Calculated properties

| Crystal | Symmetry | Case | Method | Remark | Result |
|---|---|---|---|---|---|
| Si(111) slab with every first-layer Si singly terminated by H | - | S atom (in SH; bonded to H, and to Si of the surface) of reacted atomic S (turned into SH (with H from the slab, on Si)), surface coverage 0.87 nm⁻² | PBEsol ΔSCF on r²SCAN+rVV10 geometries | its lab check passed, but had no case like this; other products may be lower | EB(S 2p3/2) (adsorbate-free surface E_vac = 0, calibrated to one experimental line) 167.22 eV |
| cubic ScAl | Pm-3m | substitutional titanium on the scandium site, chemical-potential range limited by precipitation of the pure elements or by vacancies forming spontaneously, without other compounds as competing phases | RPBE on r²SCAN geometries | not checked against measurements | heat of solution of bulk titanium at the Sc-rich limit 0.54 eV; heat of solution of bulk titanium at the Al-rich limit -0.32 eV |
| gaseous SiF(NHMe) | - | name: fluoro(methylamido)silicon | binary-encounter-Bethe (BEB) theory on G0W0 levels//ωB97X-D3(BJ) | not checked against measurements | total ionisation cross section σ_ion for 70 eV electrons 9.61 Å²; total ionisation cross section σ_ion for 100 eV electrons 9.46 Å²; total ionisation cross section σ_ion for 200 eV electrons 7.67 Å²; total ionisation cross section σ_ion for 500 eV electrons 4.59 Å²; total ionisation cross section σ_ion for 1000 eV electrons 2.80 Å² |
| ordered Hf0.5Zr0.5O2 | Pc | substitutional silver on the hafnium site, polar orthorhombic phase, Hf and Zr in alternate (001) planes, charge 0, spin 1/2, about C1 symmetry, nucleus: Zr with 7 O at 2.02 to 2.27 Å, 2.1 Å from the atom with the most spin | HSE06 | hardly checked against measurements for such a metal; the isotropic part lacks core polarization | Zr-91 spin-dipolar hyperfine constant A_dip (A∥ = A_iso + 2A_dip) -0.38 MHz |
| cubic yttrium oxide | - | complex of substitutional aluminum on the yttrium site and an oxygen self-interstitial, charge 0, C1 symmetry, local vibrational mode: the 2nd highest of 2, mainly a stretch of O-Al | PBEsol at r²SCAN's lattice | its lab check passed, but had no case like this; may lie within the host's longitudinal optical band | mode frequency (harmonic) 618 cm^-1 |
| tetragonal tantalum | P4_2/mnm | interstitial nickel | PBEsol on r²SCAN geometries | not checked against measurements | solution energy of Ni relative to bulk Ni 1.38 eV |
| the gas-phase protolysis SiH2Cl2 + CH3C(O)OH → SiH2ClOC(CH3)(O) + HCl | - | - | r²SCAN-D4//ωB97X-D3(BJ) | - | enthalpy of reaction at 298 K 3.1 kJ/mol |
| one additional H atom incorporated in an amorphous W36Si14N50 matrix | - | no ZPVE, mean of per-cell values | PBEsol on rescaled r²SCAN geometries | not checked against measurements; a site's energy may be too low, if the glass itself settled; a learned potential made the glass | solution energy per atom at the most stable site relative to H2 gas -0.66 eV |
| α-Al2O3 | R-3c | Mg on Al's site next to Zr on Al's site, in its lowest form at each charge | HSEsol | not checked against measurements | (+/0) charge transition level above the VBM 0.35 eV; d(ET − EV)/dp, +1/0 level -7 meV/GPa; shift per unit pressure of the (+1/0) trap depth measured from the conduction band edge, EC − ET 56 meV/GPa |
| Si at the Σ13 (510)[001] symmetric tilt grain boundary in bcc W | - | one solute atom per 0.77 nm² | r²SCAN | only its sign was checked against measurements | Rice-Wang strengthening energy per solute atom (positive = strengthening, negative = embrittling), solute in its most stable site on either fracture surface -0.85 eV; ΔW_sep per unit area with the solute on its preferred fracture surface, at the most stable site -0.18 J m-2 |
| amorphous phase of In-Ga-Zn-O with 2:1:3 cation stoichiometry | - | In atom (bonded to 5 O; 2.97 Å from the defect) at interstitial H (charge +1; as a hydroxyl; nearest metals Ga at 2.2 Å, Zn at 2.4 Å, Zn at 2.6 Å, Ga at 2.9 Å and In at 2.9 Å) | r²SCAN | such values missed their lab check, which had only other elements; a learned potential made the glass | indium-115 quadrupolar coupling C_Q 173 MHz; electric-field-gradient (EFG) asymmetry η 0.50 |
| wurtzite GaN | P63mc | As on N's site next to Ca on Ga's site, in its lowest form at each charge | r²SCAN | not checked against measurements | relaxation volume for q = +2, EF at the VBM 25.4 Å^3; relaxation volume in charge state +2 with the Fermi level at the conduction band minimum 36.8 Å^3; change in formation energy per unit tensile biaxial strain in the (001) plane for charge state +2 with the Fermi level at the valence band maximum -459 meV/%; strain derivative of the defect formation energy for uniaxial stress along [100] (tensile strain positive), charge state +2, EF at the VBM, minimum over defect orientations -228 meV/%; formation energy change per unit tensile strain under [100] uniaxial stress, highest value over orientations, q = +2, EF at the valence band maximum -41 meV/% |
| product complex (PC) for the silylation WOF4(g) + SiHCl3(g) → WO(SiCl3)F3(g) + HF(g) | - | total electron spin 0 | ωB97X-D3(BJ) | - | separation of the hydrogen and fluorine atoms between which the reaction forms a bond 0.96 Å; H-F Mayer bond order (bond formed by the reaction) 0.85 |
| fully oxygen-covered TiN(111), with the O adatoms extending the N sublattice and a third of them carrying H | - | F atom (in HF, which has no bond to the surface; bonded to H; donating an H bond to O) of reacted hexafluorobutadiene (split into C4HF5 (with H from the slab, with no bond to the surface) and HF (with H from the slab, with no bond to the surface)), surface coverage 1.08 nm⁻² | PBEsol ΔSCF on r²SCAN+rVV10 geometries | not checked against measurements; an idealized termination; other products may be lower | ΔEB(F 1s) + Φ(adsorbate-free surface), relative to gaseous C4F6 F bonded to C at 1.35 Å -4.89 eV |
| shorted metal-ferroelectric-metal structure of Pca2_1 Hf0.5Zr0.5O2(001) with W(110) as top and bottom electrodes | - | 8 cation planes thick, ordered alloy, bcc W strained to fit the film, abrupt single-domain model, polarization counted from cubic fluorite, polarized from bottom to top, with one added H atom in the bottom electrode, one per 79 Å², neutral cell, planes counted from the interface that the polarization points away from | r²SCAN+rVV10 | not checked against measurements | mean QTAIM charge of the cations in cation plane 7 2.66 e; mean QTAIM charge of the cations in cation plane 8 2.28 e |
| near-interface O vacancy in HfSiO4/Si(001) | - | 7.4 Å into the amorphous HfSiO4 from interface 2, the lower (001) face of Si against HfSiO4, at a site bonded to 1 Hf + 1 Si, Fermi level at the VBM of Si, against O2 molecules | HISS | one site in one model; not converged with the cell's size; a lower structure may be missing; not checked against measurements | formation energy of the +2 charge state 5.58 eV |
| monolayer In2SeTe2 in the α-In2Se3 structure with atomic sequence Se–In–Te–In–Te from bottom to top | - | polar form = fourfold metal below, reversed form = fourfold metal above, evaluated at the polar form's lattice | r²SCAN+rVV10 | not checked against measurements | Ev relative to the top-surface vacuum level (maximum at k = 0.09 × ΓM from Γ) -4.770 eV; zone-center conduction-band minimum (CBM) measured from the upper-surface vacuum level -3.784 eV |
| zinc blende AlN with Mg on 16.7% of the cation sites and Ge on 16.7% of the cation sites | - | stress-free, one quasi-random Al32Mg8Ge8N48 cell | r²SCAN+rVV10 | - | effective coordination number of nitrogen 3.8; d_mean(N), bond length 1.904 Å |
| amorphous phase of In-Ga-Zn-O with 1:1:2 cation stoichiometry | - | O atom (neighbours Zn at 1.91 Å (which has 4 O), Zn at 2.02 Å (4 O), Zn at 2.03 Å (4 O), In at 2.19 Å (5 O)), quenched structure 8, no defects | LAK ΔSCF on r²SCAN geometries | not checked against measurements; a learned potential made the glass | oxygen 1s core-level binding energy minus its mean value in the film without defects 0.49 eV |
| gaseous Mo(C4H6)(CO)4 | - | name: (butadiene)tetracarbonylmolybdenum | binary-encounter-Bethe (BEB) theory on G0W0 levels//ωB97X-D3(BJ) | not checked against measurements | total ionisation cross section σ_ion for 8 eV electrons 0.103 Å²; total ionisation cross section σ_ion for 10 eV electrons 1.18 Å²; total ionisation cross section σ_ion for 12 eV electrons 2.50 Å²; total ionisation cross section σ_ion for 15 eV electrons 4.74 Å²; total ionisation cross section σ_ion for 20 eV electrons 10.4 Å²; total ionisation cross section σ_ion for 30 eV electrons 19.1 Å² |
| monoclinic HfO2 | P21/c | W on Hf's site next to a vacancy of Hf, net spin 1 μB at charge -1 and 0 μB at charge -2 | HISS | one charge is never the lowest (negative U); the host also self-traps holes; such barriers missed their lab check, and real ones can be far lower | non-radiative hole-capture barrier by Marcus theory, starting from charge state -2 0.03 eV |
| HF-induced Si–Si bond breaking in the water-solvated silicon model cluster SiH3-SiH3 | - | associative pathway, 2 additional explicit waters, etchant concentration 1 mol/L | ωB97M-V/SMD//B3LYP-D4 | this method missed its lab check; the change with temperature is unreliable | maximum Gibbs energy rise from the reactants or any minimum to a later transition state at 80 °C 123.0 kJ/mol; log10 of the pseudo-first-order Eyring rate constant per bond in s⁻¹ at 80 °C and 1 mol/L etchant -5.3 |
| fluorinated bixbyite In2O3(111), with 3.4 F per nm² | - | reaction In(tfac)* + F* + Htfac(g) → In(tfac)2* + HF(g) (tfac = trifluoroacetylacetonate) at a top In atom (originally bonded to 3 O and 3 F), 1.78 nm² cell | rev-vdW-DF2//r²SCAN+rVV10 | not checked against measurements; a state may be metastable | ΔE_uptake of the ligand 0.61 eV |
| HCHO* on Rh(111) bearing 2.5 pre-adsorbed N,N′-dimethylacetamidinate (Me-amd) ligands per nm² | - | 1.57 nm² cell, Me-amd: N,N'-dimethylacetamidinate | optB88-vdW//rev-vdW-DF2 | the same calculation in rev-vdW-DF2 missed its lab check on clean surfaces; the clean surface's cell may differ in width | adsorption energy relative to that on the clean surface (positive = destabilized) -0.11 eV |
| niobium adatom on copper (100) | - | - | r²SCAN+rVV10 | this method missed its lab check on barriers | Ea for hopping along the fast-diffusion direction 0.512 eV; activation energy for adatom exchange with a surface atom 0.780 eV |
| diamond-cubic germanium | - | mercury substitutional, at the measured lattice, charge 0, spin 1, about C3v symmetry, nucleus: Ge with 3 Ge at 2.43 Å and 1 Hg at 2.50 Å, 2.5 Å from the atom with the most spin | PBEsol on HSE06 geometries | the ground state is unsure; probably depends on the cell's size; sensitive to the k-mesh; rough, as it's sensitive to the k-mesh; the isotropic part lacks core polarization | a_iso(⁷³Ge) 2.44 MHz; anisotropic ⁷³Ge hyperfine coupling constant b (A∥ = a + 2b) 0.19 MHz |
| α-quartz silica | P3_221 | complex of substitutional hafnium on the silicon site and substitutional sulfur on the oxygen site, charge +3, spin 1/2, about C1 symmetry, nucleus: S with 1 O at 1.58 Å and 1 Si at 2.34 Å, part of the defect and with the most spin | HSE06 | the isotropic part lacks core polarization | isotropic component of the sulfur-33 hyperfine interaction 35.1 MHz; uniaxial hyperfine constant (A∥ − a)/2 of sulfur-33 80.6 MHz |
| HF-mediated Si–O bond scission in the SiO2 model cluster SiF3-OSi(OH)F2 in water | - | associative pathway, 3 additional explicit waters, etchant concentration 1 mol/L | LC-ωPBE-D3(BJ)/SMD//B3LYP-D4 | this method missed its lab check | Gibbs free energy of the product complex relative to the separated reactants at 25 °C 1.5 kJ/mol |
| clean GaAs(110) surface | - | surface As atom (bonded to 3 Ga, and to Hf of the adsorbate; 0.1 Å below the adsorbate-free surface's top heavy atom) beside intact adsorbed Hf(NMe2)4, surface coverage 0.74 nm⁻² | r²SCAN+rVV10 | - | minimum bond distance r_min(As–Ga) 2.41 Å; longest As–Ga bond length 2.48 Å; substrate–adsorbate bond distance d(As–Hf) 2.86 Å |
| amorphous In-Ga-Zn oxide (In:Ga:Zn = 1:4:1) | - | H atom (neighbours Ga at 1.53 Å (which has 3 O); nearest O at 2.72 and 2.82 Å) at an O vacancy holding one H (charge -1; as H on metal; the missing O was bonded to 3 Ga; nearest metals Ga at 1.7 Å, Ga at 1.7 Å, Ga at 1.7 Å, Ga at 3.5 Å and Ga at 3.7 Å) | r²SCAN | such values missed their lab check, which had only other elements; a learned potential made the glass; metals trap two of the electrons, and in HSE06 such forms are almost never as stable as charge +1 | ²H QCC (C_Q) 0.084 MHz; electric-field-gradient (EFG) asymmetry η 0.02 |
| polar orthorhombic (Pca21) Hf0.5Zr0.5O2 with Sr on 6.25% of the cation sites and Nb on 12.5% of the cation sites | - | stress-free, one quasi-random Hf13Zr13Nb4Sr2O64 cell, uniform polarization reversal through the tetragonal structure | PBEsol | the same calculation in r2SCAN+rVV10 missed its lab check; probably an upper bound; real films switch at far lower fields | intrinsic coercive field for forward switching, from the steepest slope of the energy path 8.2 MV/cm; intrinsic coercive field from the maximum slope of the switching path, backward 12.2 MV/cm |
| A-lanthanum oxide | - | complex of substitutional nitrogen on the oxygen site and a lanthanum vacancy, charge +2, at a 4-fold site of O, C1 symmetry, local vibrational mode: the 2nd highest of 3, mainly a stretch of O-N | RPBE at r²SCAN's lattice | its lab check passed, but had no case like this | mode frequency (harmonic) 1142 cm^-1 |